Calculated properties

| Formula | Symmetry | System | Theory | Defect formation energy [eV] |
|---|---|---|---|---|
| monoclinic Co4NiSi10 | C2/m | Ni_i (q = 0) defect, vs. pure elements, 45 atoms/cell | MACE-MPA-0 (machine-learned potential) | 0.33 |